Computed values

Task: estimate the HSE06 on r2SCAN geometries result for a Ga atom (neighbours O at 1.82, 1.89 and 1.90 Å; H at 1.55 Å; nearest metal Zn at 2.90 Å; 1.55 Å from the defect) at an O vacancy holding one H (charge +1; as H on metal; the missing O was bonded to 2 Ga and 1 Zn; nearest metals Ga at 1.8 Å, Zn at 2.3 Å, Ga at 2.3 Å, Zn at 3.1 Å and Ga at 3.1 Å) in amorphous phase of In-Ga-Zn-O with 1:3:6 cation stoichiometry (remark: such values missed their lab check; a learned potential made the glass).
Answer: quadrupole coupling C_Q of ⁷¹Ga -26.4 MHz and field-gradient asymmetry η 0.37

Q: What does r2SCAN with semicore states give for a Ga atom (bonded to 5 O at 1.85 to 2.05 Å) in low-density amorphous structure of InGaZnO4 at 5.53 grams per cubic centimetre (defect-free, quenched sample 1) (remark: such values missed their lab check; a learned potential made the glass)?
A: The quadrupole coupling C_Q of ⁷¹Ga is -20.3 MHz.

Task: estimate the LAK on r2SCAN geometries result for a Ga atom (with a share of the trapped electrons; neighbours O at 1.89, 1.91, 2.04 and 2.10 Å; nearest metal Ga at 2.45 Å; 2.42 Å from the defect) at interstitial H (charge -1; as a hydroxyl; nearest metals Ga at 2.4 Å, Zn at 2.7 Å, Ga at 2.9 Å, In at 3.1 Å and In at 3.2 Å) in amorphous phase of In-Ga-Zn-O with 1:3:2 cation stoichiometry (remark: such values missed their lab check; a learned potential made the glass; metals trap two of the electrons, and in HSE06 such forms are almost never as stable as charge +1; includes a lasting rearrangement of the glass).
Answer: quadrupole coupling C_Q of ⁷¹Ga -17.7 MHz and field-gradient asymmetry η 0.82

Q: What does HSE06 on r2SCAN geometries give for a Ga atom (bonded to 4 O; 3.69 Å from the defect) at an O vacancy holding two H (charge 0; as two H on metals; the missing O was bonded to 2 Ga and 1 Zn; nearest metals Ga at 1.8 Å, Zn at 1.9 Å, Ga at 2.2 Å, Zn at 3.2 Å and Ga at 3.2 Å) in amorphous gallium zinc oxide with an atomic Ga:Zn ratio of 1:1 (remark: such values missed their lab check; a learned potential made the glass)?
A: The quadrupole coupling C_Q of ⁷¹Ga is -12.0 MHz.

Q: What does LAK on r2SCAN geometries give for a Ga atom (bonded to 4 O; 3.39 Å from the defect) at an O vacancy (charge 0; the missing O was bonded to 3 Ga; nearest metals Ga at 1.6 Å, Ga at 1.7 Å, Ga at 2.4 Å, Ga at 2.8 Å and Zn at 3.1 Å) in amorphous gallium zinc oxide with an atomic Ga:Zn ratio of 2:1 (remark: such values missed their lab check; a learned potential made the glass; includes a lasting rearrangement of the glass)?
A: The quadrupole coupling C_Q of ⁷¹Ga is 16.4 MHz.

Q: What does r2SCAN meta-GGA give for a Ga atom (neighbours O at 1.82, 1.84, 1.86 and 1.91 Å; nearest metal Ga at 2.97 Å; 2.85 Å from the defect) at an O vacancy (charge +2; the missing O was bonded to 3 Ga; nearest metals Ga at 2.6 Å, Ga at 2.8 Å, Ga at 2.8 Å, Ga at 3.0 Å and Ga at 3.2 Å) in Ga2O3 in the amorphous phase (remark: such values missed their lab check; a learned potential made the glass; the sign means little, as η is near 1)?
A: The quadrupole coupling C_Q of ⁷¹Ga is -19.3 MHz and the field-gradient asymmetry η is 0.95.

Task: estimate the LAK on r2SCAN geometries result for a Ga atom (bonded to 5 O; 3.52 Å from the defect) at an O vacancy holding one H (charge +1; as H on metal; the missing O was bonded to 3 In and 1 Ga; nearest metals In at 2.0 Å, In at 2.2 Å, In at 2.3 Å, Ga at 2.9 Å and In at 3.7 Å) in amorphous In-Ga oxide (In:Ga = 3:1) (remark: such values missed their lab check; a learned potential made the glass).
Answer: quadrupole coupling C_Q of ⁷¹Ga 16.7 MHz

Q: What does r2SCAN meta-GGA give for a Ga atom (bonded to 5 O; 3.28 Å from the defect) at an O vacancy (charge +2; the missing O was bonded to 2 In and 1 Ga; nearest metals In at 2.1 Å, In at 2.7 Å, Ga at 3.0 Å, Ga at 3.1 Å and Ga at 3.2 Å) in amorphous indium gallium oxide with an atomic In:Ga ratio of 1:1 (remark: such values missed their lab check; a learned potential made the glass; includes a lasting rearrangement of the glass)?
A: The quadrupole coupling C_Q of ⁷¹Ga is -8.8 MHz and the field-gradient asymmetry η is 0.86.